LAK predicts that ordered Mg0.25Zn0.75O in Cc (remark: doubtful: it includes the strain energy of another functional's geometry) has an E − E(Pm ordering) of -0.250 meV per atom.